When ScRhTe (space group F-43m, no. 216) is calculated with SCAN+rVV10, the calculated minimum direct band gap is 0.527 eV.

When ordered Sn0.125Ge0.625Si0.25 (space group Cmm2, no. 35) (+4.5% biaxial strain in (001), no Poisson relaxation) is calculated with HISS+SOC (remark: doubtful), the calculated minimum direct band gap is 0.305 eV.

When Ga6As5Sb (space group P-4m2) (on the lattice of Al6As5Sb) is calculated with PBEsol (remark: doubtful: the gap is so narrow that the bands may be crossed or inverted), the calculated minimum direct band gap is 0.068 eV.

When K2PBr5 (space group I4mm, no. 107) is calculated with PBEsol, the calculated minimum direct band gap is 2.484 eV.

We ran HSE06 on Cd2In3AlO8 (space group R-3m, no. 166) and found that its calculated minimum direct band gap is 2.714 eV.

We ran r2SCAN on Cs3Ag3Sb2 (space group R-3m, no. 166) and found that its calculated minimum direct band gap is 1.707 eV.

We ran HSE06 on Ba2InBiO6 (space group Fm-3m, no. 225) and found that its calculated minimum direct band gap is 1.013 eV.

When PdB2O4 (space group C2/c) is calculated with HSE06, the calculated minimum direct band gap is 1.917 eV.

We ran M11 on Ga6Se5S (space group P3m1) (+2.4% uniaxial strain along [1-100], other dimensions held) and found that its calculated minimum direct band gap is 5.925 eV.

We ran HSE06 on W3Te5Se (space group Cm, no. 8) (constrained to the W3Te5S lattice) and found that its calculated minimum direct band gap is 1.624 eV.

When BaSr2CaTe4 (space group P2/m) (+0.5% biaxial strain in the (100) plane) is calculated with HISS, the calculated minimum direct band gap is 2.647 eV.

When Cs4TlBr5 (space group I4, no. 79) (+0.5% (001) biaxial strain) is calculated with HSE06, the calculated minimum direct band gap is 4.877 eV.

We ran HSE06 on Au2Cu2TiS4 (space group I-42m, no. 121) (constrained to the Ag2Cu2TiS4 lattice) and found that its calculated minimum direct band gap is 2.175 eV.

When BaSrScAsO6 (space group F-43m, no. 216) is calculated with HSE06, the calculated minimum direct band gap is 5.076 eV.

We ran PBEsol on YHfNO2 (space group I212121, no. 24) (constrained to the ScHfNO2 lattice) and found that its calculated minimum direct band gap is 2.947 eV.

We ran HISS+SOC on Ga4NP2As (space group Pmm2, no. 25) and found that its calculated minimum direct band gap is 1.319 eV.